Computed values

Task: estimate the HISS result for Mg2Cd3S2Se3(010) surface in Cm, monoclinic (thickness t = 6.3 Å).
Answer: electron affinity 3.41 eV

Task: estimate the AM05 result for neutral antisite indium on the magnesium sublattice (In(Mg)) in MgInBr3 in Pnma, orthorhombic (40-atom simulation cell) (remark: doubtful).
Answer: net spin moment of the cell 0.319 μB and largest spin moment on one atom 0.114 μB

Task: estimate the DFT (PBEsol) result for a neutral Ti interstitial in Ti6FeIn2 in P-62m (27-atom cell, from the pure elements).
Answer: formation energy 2.19 eV

Q: What does r2SCAN+D3(BJ) give for TaTe3 in P21/m, monoclinic?
A: The lattice constant a is 10.71 Å, the lattice constant b is 3.710 Å and the lattice constant c is 11.53 Å.

Task: estimate the r2SCAN+D3(BJ)-ATM+SOC result for La4AgZn2Al in R-3m.
Answer: density of states within about 0.4 eV of the Fermi level 0.893 states/eV per atom

Task: estimate the HSE06 hybrid DFT result for a (010) slab of Mg3Ga2Al (t_film ≈ 7 Å, surface ∥ parent {001}_tet, Cd replacing the outermost Mg).
Answer: computed band gap 0.00 eV

Q: What does HISS give for Mg6Ir2Ag(11-20) surface in P-3m1, trigonal (thickness t = 4.5 Å)?
A: The work function is 3.36 eV.

Task: estimate the HISS result for GdCd2 in P6/mmm, hexagonal.
Answer: density of states within about 0.4 eV of the Fermi level 0.508 states/eV per atom, spin polarisation near the Fermi level 18.28 % and largest spin moment on one atom 7.402 μB